First-principles data

When the gas-phase reaction [Al(iBu)3]2 → 2 Al(iBu)3 is calculated with a collision-limit estimate on ωB97M(2)//PBE0-D3(BJ) (remark: not checked against measurements; at the collision or kT/h limit), the maximum possible log10 k∞ at 200 °C, k∞ in s⁻¹ is 13.0. When the reaction O-H* + HfCl4 → O-HfCl3* + HCl at a full inhibitor layer of hexanethiol (bound by HexSH + OH* → C6H13S* + H2O; 4.2 per nm²), less one molecule per cell, on a-HfO2 with an OH site density of 6.7 sites/nm² (1.19 nm² supercell, gas pressure 10 Pa) is calculated with transition-state theory on optB88-vdW//r2SCAN+rVV10 (remark: not checked against measurements; one patch of a glass that a learned potential made; the separated products may be too high; with estimated vibrations), the Arrhenius desorption energy E_des of the gaseous product, T = 250 °C is 0.26 eV and the base-10 logarithm of the product desorption rate constant in s⁻¹ at 250 °C is 11.8.